Calculated properties

We ran r²SCAN+rVV10 on F_i in AcFO (R-3m, no. 166) and found that its binding energy of an extra fluorine atom to the host lattice is 2.04 eV, its change in cell volume induced by one extra fluorine atom is 3.0 Å³ and its net spin moment change of the simulation cell after inserting one fluorine atom is 1 μ_B.